DFT results

[HSE06-D3(BJ)//r2SCAN+rVV10] (2×1)-reconstructed Si0.5Ge0.5(100) surface with each dimer atom terminated by one fluorine atom, etch step (*Si)2SiF2 + F2(g) → (*Si)SiF3 + *SiF (F2 breaking the Si-Si back bond; once the site has reacted with 1 F2), reacting Si initially bonded to two F (1.59, 1.59 Å) and two Si (2.33, 2.34 Å), breaking the 2.34 Å bond, cell area 1.22 nm² (remark: its k-points omit Γ, so the gap may be too wide; one random arrangement of the alloy): calculated energy gap Eg of the thin slab with its surface states prior to the reaction = 1.91 eV, vacuum-aligned HOMO level of the starting slab = -7.36 eV, E_LUMO − E_vac of the slab before reaction = -5.45 eV, calculated thin-slab band gap including surface states after the reaction step and removal of any gaseous product = 2.07 eV, highest occupied energy level of the slab relative to vacuum after the reaction step and removal of any gaseous product = -7.44 eV, lowest unoccupied energy level of the slab relative to vacuum after the reaction step and removal of any gaseous product = -5.37 eV